Simulation summary

Task: estimate the r²SCAN+rVV10 result for CdGeLi2 (space group Fm-3m).
Answer: charge-current spin polarization P_j (majority spin positive) 0.00 %, √⟨v_F²⟩ 9.17 10⁵ m/s, minimum plasma frequency over all directions 6.51 eV, resistivity–mean free path product 11.5 10⁻¹⁶ Ω m², resistivity × electron MFP, best axis 11.5 10⁻¹⁶ Ω m² and resistivity × electron MFP, worst axis 11.5 10⁻¹⁶ Ω m²

Q: What does Boltzmann equation in r²SCAN+rVV10 give for Hg2MgS3 (space group Imm2)?
A: The relative coherence contribution to the lattice thermal conductivity at 300 K (BTE, r2SCAN) is 14.85 %, the κ_L,max/κ_L,min at 300 K (r2SCAN, BTE) is 3.39, the r2SCAN BTE phonon thermal conductivity κ_ph in the direction of poorest heat conduction at 300 K is 0.48 W/m-K, the ⟨Γ/ω⟩ (phonon BTE, r2SCAN, 300 K) is 6.85 % and the r2SCAN BTE lattice thermal conductivity at 300 K, averaged over x, y and z is 0.92 W/m-K.

Task: estimate the r²SCAN+U+rVV10 result for Cl6HfV (space group P-31c).
Answer: 4-phonon to total scattering rate ratio τ_4ph⁻¹/τ_tot⁻¹ for heat-carrying modes (phonon BTE, r2SCAN+U, 300 K) 11.0 % and r2SCAN+U BTE phonon MFP at 50% thermal conductivity accumulation at 300 K 21.5 nm

Task: estimate the DFT-r2SCAN result for tetragonal O4PTb (remark: 4f moments left out).
Answer: net magnetic moment μ 0.0 Bohr magnetons per atom

Q: What does DFT-r2SCAN give for Ag2Ga2S3Se (space group C2)?
A: The B_0 is 65 GPa.

Task: estimate the DFT-r2SCAN result for Hf4Ni3Rh (space group Pmm2).
Answer: density ρ 12.51 g/cm^3, decomposition energy ΔE_d (compound minus competing phases) 21 meV per atom, cohesive energy 6.20 eV atom⁻¹ and total DOS at the Fermi energy 0.65 per eV per atom

Q: What does the Boltzmann equation for a metal (on r²SCAN's electron-phonon coupling, with PBEsol's spin-orbit correction) give for Sr2Pt3 (space group Cmce)?
A: The electron mean free path λ at 300 K (r2SCAN, with any SOC correction) is 13.8 nm, the phonon-limited electrical resistivity at 300 K (r2SCAN, including any spin-orbit correction) is 24.01 micro-ohm cm, the electrical resistivity of a square nanowire 8 nm wide at 300 K (r2SCAN, with any SOC correction) is 28.4 micro-ohm cm, the electron transport relaxation time τ_tr at 300 K (Drude model, r2SCAN, incl. any SOC correction) is 24.3 fs, the resistivity anisotropy ρ_max/ρ_min is 3.56 and the lowest principal resistivity ρ_min at 300 K (phonon scattering only) is 14.43 micro-ohm cm.

Task: estimate the HSE06, with r²SCAN's spin-orbit correction result for GeTe4Zr (space group Cmc21) (wavelength: 2000, thickness: 2000, diameter: 20, bias: 3, gap: HSE06, bands: semilocal).
Answer: theoretical energy gap of the photodiode's absorbing layer 0.65 eV

Task: estimate the r²SCAN+rVV10 result for Mn2In2O7 (space group Fd-3m).
Answer: maximum local moment m_max 2.54 μB, magnetisation μ_0M 0.61 T and energy change from FM to the most stable non-FM ordering 9 meV per magnetic atom

Task: estimate the DFT-r2SCAN result for Se4SrTb2 (space group Pnma).
Answer: enthalpy of formation -2.3 eV atom⁻¹

Q: What does DFT-HSE06 give for CeCs2O3 (space group Cmc21)?
A: The theoretical E_g^dir is 4.05 eV.

Q: What does a learned potential, harmonic, on a structure that the potential relaxed and DFT didn't give for Al2LaPd2 (space group P4/nmm)?
A: The minimum optical mode frequency at Γ from a machine-learning force field (MLFF, imaginary modes negative) is 64 1/cm, the highest Γ-point phonon frequency without LO-TO splitting (machine-learning potential) is 302 1/cm, the lowest vibrational wavenumber among modes that double the unit cell (machine-learned force field, negative when imaginary) is 32 1/cm, the frequency of the most unstable phonon mode with a machine-learned interatomic potential (negative, or 0 if all modes are stable) is 0 1/cm, the MLIP maximum phonon frequency is 302 1/cm and the first moment of the normalised phonon DOS from a machine-learned potential is 164 1/cm.